crystal & space group & case & functional & remark & result \\
\hline
reaction PO(OH)⁺(g) → PO⁺(g) + OH(g) & - & - & ωB97M-V//ωB97X-D3(BJ) & not checked against measurements & dissociation energy at 0 K 2.13 eV \\
cubic BAs & F-43m & interstitial Mg, charge +2, no free-carrier scattering & HSE06 (partly with r²SCAN force constants) + T-matrix and Boltzmann transport & the same calculation in r2SCAN missed its lab check on dopants that give free carriers; from a small supercell, whose images affect the defect strongly & threshold defect concentration (lowering the lattice thermal conductivity at 300 K by 10%) 3.9e+17 cm⁻³; threshold defect concentration (lowering the lattice thermal conductivity at 300 K by 50%) 4.5e+18 cm⁻³ \\
a-SiO$_2$ with 4.1 surface OH sites per nm² & - & band of the antisymmetric C-H stretch of CH3 bonded to O (4 modes per cell) at the reacting site after the step O-H* + Si(nPr)(OMe)3 → O-Si(nPr)(OMe)2* + MeOH, 1.5 nm² cell & PBEsol & not checked against measurements; one small patch, and a learned potential made the glass; the product may have lower forms; rough, from few k-points & infrared intensity (per cell, summed over both in-plane directions) 21 km/mol \\
Mo3Al & Pm-3n & (210) surface, outer planes as cut: AlMo4/Mo/Al/Mo at depths of 0.0/0.6/1.1/1.7 Å & rev-vdW-DF2 & not checked against measurements & work function 4.7 eV \\
Σ3 (331)/(5 5 11)[1$\bar{1}$0] asymmetric tilt grain boundary in fcc Al & - & - & RPBE & not checked against measurements & work of separation 1.58 J/m² \\
Tl at the fcc Au Σ5 (310)[001] symmetric tilt GB & - & one solute atom per 0.54 nm² & r2SCAN & not checked against measurements & free-surface segregation energy from a substitutional site in bulk Au (negative if bound) (solute at its most stable site on either fracture surface) -1.43 eV \\
van der Waals heterostructure of monolayer BN on polar monolayer In$_2$Te$_3$ (α-In$_2$Se$_3$ structure) & - & √3×√3 on 1×1 cells, rotated by 30°, the polar layer strained to fit, the polar layer's dipole away from BN, which lies on its sixfold side & rev-vdW-DF2 & not checked against measurements & valence band maximum relative to the vacuum above -5.404 eV; conduction band minimum relative to the vacuum above -4.791 eV \\
IrH(PF$_3$)$_2$(ads) → IrH(PF$_3$)(ads) + PF$_3$(ads) on Ir(111) & - & - & harmonic transition-state theory on optB88-vdW//rev-vdW-DF2 & the same calculation in rev-vdW-DF2 missed its lab check on barriers; the saddle has no imaginary mode on a rigid slab & log10 of the forward rate constant in s⁻¹ (200 °C) 8.1; log10 of the forward rate constant in s⁻¹ (300 °C) 8.8; log10 of the forward rate constant in s⁻¹ (400 °C) 9.3; log10 of the backward rate constant in s⁻¹ (300 °C, per site at unit coverages) 8.3 \\
a-SiN:H with 20 at.% H (Si$_{44}$N$_{62}$H$_{26}$ model) & - & one Ar atom, at one cell's lowest site, centred 2.16 Å from the nearest atom of the undisturbed glass, closest contact Ar to H 2.31 Å & r²SCAN on r²SCAN+rVV10 geometries & not checked against measurements; the glass is a bond-switching model & solution energy (from the free gas, negative if bound) 0.68 eV \\
the reaction Zn(C2H5)2F* + MoF5* → Mo(C2H5)F5* + Zn(C2H5)F* on Mo(110) & - & - & harmonic transition-state theory on r²SCAN+rVV10//rev-vdW-DF2 & the same calculation in rev-vdW-DF2 missed its lab check on barriers; a bond is so stretched that an adsorbate may be little more than its pieces; the barrier may be far too high, as the path may not begin at the reactant's lowest pose; only an estimate, as no saddle converged; a reactant or product has no intact minimum & log10 of the forward rate constant in s⁻¹ (200 °C, per site at unit coverages) 1.2; log10 of the forward rate constant in s⁻¹ (300 °C, per site at unit coverages) 3.2; log10 of the forward rate constant in s⁻¹ (400 °C, per site at unit coverages) 4.6 \\
amorphous 2:1:1 indium-gallium-zinc oxide & - & In atom (bonded to 6 O; 3.22 Å from the defect) at interstitial H (charge +1; as a hydroxyl; nearest metals In at 2.7 Å, In at 2.7 Å, In at 2.8 Å, In at 3.2 Å and Ga at 3.4 Å) & r2SCAN & such values missed their lab check, which had only other elements; a learned potential made the glass; the sign means little, as η is near 1 & quadrupole coupling C_Q of ¹¹⁵In -298 MHz; field-gradient asymmetry η 1 \\
the gas-phase dissociation RuHF3 → RuF3 + H & - & - & ωB97M-V//ωB97X-D3(BJ) & not checked against measurements; a ground state's spin is unsure & bond dissociation energy at 0 K 2.31 eV \\
rutile TiO2 with 1 Zr for Ti in 8 formula units & - & (101) film clamped to the lattice of MoO2, space group P1, the ideal rutile cell's axes & r²SCAN+rVV10 & not checked against measurements; for one orientation of the dopants; the cell is polar, so this may be a frozen ferroelectric's response; undoped rutile TiO2 comes out much too soft; includes local shifts around the defects & ionic polarization from formal charges 8.7 μC/cm² \\
rhodium adatom on nickel (111) & - & - & transition-state theory on RPBE & the same calculation in r2SCAN+rVV10 missed its lab check on barriers; only a scale, as the barrier is under 3 kT & rate per path of hopping in the easiest direction (25 °C) 3.1e+11 s⁻¹; rate per path of hopping in the easiest direction (100 °C) 4.5e+11 s⁻¹; rate per path of hopping in the easiest direction (250 °C) 6.8e+11 s⁻¹; rate per path of hopping in the easiest direction (400 °C) 8.5e+11 s⁻¹ \\
formation of Ta(NH$_2$)(HF)F$_3$* from Ta(NH$_3$)F$_4$* on the N-terminated (10$\bar{1}$1) facet of ε-phase TaN & - & - & r²SCAN+rVV10//rev-vdW-DF2 & this method puts whole depositions too far uphill & reaction energy (each species adsorbed separately) 0.95 eV \\
hexagonal Ru & P6$_3$/mmc & adsorbed N* on the (0001) facet, unreconstructed, with the A step (close-packed, with a square microfacet), on the vicinal (01-19) surface with terraces 10.5 Å wide on average, between A and B steps in turn, one N per 8.1 Å of step & PBEsol & not checked against measurements; the binding is too near zero to tell its sign & binding energy to the step (from its best terrace site to its best step site, positive if it gathers at steps) 0.05 eV; change in the step energy per length (on moving the N from the terrace to the step) -6 meV/Å; log10 of the ratio of its best step site's occupancy to its best terrace site's (dilute Boltzmann estimate at 25 °C) 0.8; log10 of the ratio of its best step site's occupancy to its best terrace site's (dilute Boltzmann estimate at 200 °C) 0.5; log10 of the ratio of its best step site's occupancy to its best terrace site's (dilute Boltzmann estimate at 400 °C) 0.4 \\